Simulation summary

## PrBi2O4I in P4/mmm, neutral Bi_I, 32-site supercell, all Δμ = 0 relative to the elemental phases
DFT (PBEsol) results
formation energy: 2.12 eV

## Mo-Pt-Ni compound MoPtNi4 in F-43m, neutral Mo_Ni, 24-site supercell, all Δμ = 0 relative to the elemental phases
DFT (r2SCAN) results
formation energy: 0.82 eV

## Y-Rh-Ga compound Y2RhGa6 in P-3, neutral Rh_Ga, 27-site supercell, all Δμ = 0 relative to the elemental phases
rMS-RPBEl results
remark: doubtful: it includes the strain energy of another functional's geometry
formation energy: -0.58 eV

## BaPd5Au7 in C2, neutral Au vacancy (next to 8 Au, 1 Ba and 5 Pd), 26-atom cell, from the pure elements
DFT (r2SCAN) results
formation energy: 0.81 eV